Simulation summary

At the rSCAN level, Cu6SnSi in Pmm2 shows a near-Fermi-level density of states (DOS, window half-width ≈ 0.4 eV) of 0.243 states/eV per atom. According to DFT-LDA, NaMnP in P4/nmm has a magnetic moment of 0.4 μB/atom. According to DFT (PBEsol), V_Se^0 in a sheet of Sc2SeTe2 (relative to the pure elements, supercell of 35 atoms) has an energy of formation of 3.6 eV. According to DFT (PBE), the (10-10) surface plane of 6H-ZnS (4.4 Å thick film) has a mean NN distance of 2.199 Å, a slab thickness d between the centres of the outermost atoms of 3.959 Å and a minimum interatomic distance of 2.084 Å. At the PBE+D3(BJ)+SOC level, the (111) surface plane of antifluorite Li2Te (3.7 Å thick film) shows a VBM depth below vacuum of 4.4 eV. At the DFT-LDA level, Hf3TiN4 in Pm-3m shows a crystallographic density Dx of 12.38 g/cm^3, a mean NN distance of 2.205 Å, a unit-cell edge length a of 4.410 Å, an average distance from Ti to its 6 nearest neighbors of 2.205 Å and an average distance from Hf to its 6 nearest neighbors of 2.205 Å. According to DFT (PBEsol), the (100) surface plane of tetragonal perovskite SrHfO3 (5.8 Å thick film) has a calculated E_gap of 3.8 eV. When bulk SrHfO3 (cubic perovskite, Pm-3m) is measured, the band gap is 6.1 eV. According to PBE+D3(BJ), a freestanding sheet of In4Se3S in Cm (layer count 1) has a formation energy of -0.4 eV atom⁻¹. According to DFT-LDA, InAl2GaS6 in R3 has a unit-cell edge length a of 6.142 Å and a lattice parameter c of 16.53 Å. According to PBE+D3(BJ), Cl substituting for Se (site 8 of 8) in InGa7Se8 in Pm (6.25% Cl) has a unit-cell edge length a of 6.616 Å, a length of lattice vector b of 3.810 Å, a lattice parameter c of 15.94 Å, a mean dopant-site bond length (CN = 3) of 2.753 Å and a change in average atomic volume of 0.023 %. At the HSE06 hybrid DFT level, AlAs shows a calculated minimum direct band gap of 2.849 eV. Measurements on it find a smallest direct gap of 3.02 eV. According to r2SCAN meta-GGA, Th_Rh^0 (next to 6 Ga and 3 Th) in ThRhGa in P31m (27-atom supercell) has a near-Fermi-level density of states (DOS, window half-width ≈ 0.4 eV) of 0.597 states/eV per atom. According to r2SCAN meta-GGA, the (11-20) surface plane of GaAl4PAs4 in R3m (8.0 Å thick film) has a CBM depth below vacuum of 4.1 eV. According to r²SCAN+rVV10, V_Si^0 (site 3 of 3) in SnSi3Ge4 in P3m1 (relative to the pure elements, supercell of 32 atoms) has an energy of formation of 2.8 eV. At the DFT-LDA level, a sheet of YCl3 in C2/m (1 layer) shows a VBM depth below vacuum of 8.4 eV. According to DFT (PBEsol), the (0001) surface plane of Mg3Au in P6_3/mmc (17.0 Å thick film) (remark: doubtful: it includes the strain energy of another functional's geometry) has a surface formation energy of 1.0 J/m2. At the HSE06@PBE level, MgSn3O4 in Pmm2 shows a calculated minimum direct band gap of 2.496 eV. At the PET-MAD-S 1.6 (machine-learned potential) level, Sn2SiGe3 in Cmc2_1 shows a bulk modulus B0 of 58 GPa. According to DFT-LDA, Sb_Sn (site 2 of 2) in SnGe4 in Cm (1/6 substitution) has a ΔE_sub of 0.6 eV. At the LAK level, Mg2Cd2SSeTe2 in Pmm2 (remark: doubtful) shows a hole effective mass (harmonic mean over directions) of 0.401 mₑ. According to HSE06@PBE, SnSiO4 in P-42_1m has a calculated E_gap of 3.6 eV. At the DFT (PBE) level, Y_Sc^0 in YScAlN3 in P3m1 (relative to the pure elements, supercell of 24 atoms) shows an energy of formation of 0.8 eV. According to AM05, the (10-10) surface plane of Zr2BC in R-3m (3.9 Å thick film) has a calculated E_gap of 0.0 eV. According to DFT (PBEsol), alpha-Si3N4 in P31c has a unit-cell edge length a of 7.775 Å and a lattice parameter c of 5.636 Å. In the lab, it shows a = 7.8 Å (α, hexagonal). At the revTPSS level, the (10-10) surface plane of w-BN (8.9 Å thick film) shows a CBM depth below vacuum of 2.5 eV. When BN (cubic, F-43m) is measured, the electron affinity is -0.3 eV. According to DFT (PBEsol), the (11-20) surface plane of Ga2AlN3 in P3m1 (6.3 Å thick film) has a VBM depth below vacuum of 5.8 eV. According to DFT (PBE), the (0001) surface plane of Pt3In2 in P6_3/mmc (6.9 Å thick film) (remark: doubtful) has a near-Fermi-level density of states (DOS, window half-width ≈ 0.2 eV) of 0.417 states/eV per atom. At the DFT-LDA level, a freestanding sheet of CdI2-type SnSe2 (layer count 1) shows a VBM depth below vacuum of 6.1 eV. According to PBE+D3, the (10-10) surface of InAlS3 in R-3 (3.7 Å film) (remark: doubtful: it includes the strain energy of another functional's geometry) has a surface formation energy of 0.3 J/m2. According to r²SCAN+rVV10, a freestanding sheet of TaWSe4 in Cm (2-layer-thick film) has an electron work function of 5.5 eV. At the DFT (PBE) level, Ag substituting for Ni in Ni3Si in Pm-3m (1 in 24) shows a near-Fermi-level density of states (DOS, window half-width ≈ 0.4 eV) of 0.493 states/eV per atom. According to PET-OMat-S (machine-learned potential), V_Te^0 (next to 1 Bi and 2 Sb) in a sheet of BiSbTe3 (relative to the pure elements, supercell of 20 atoms) has an energy of formation of 1.4 eV.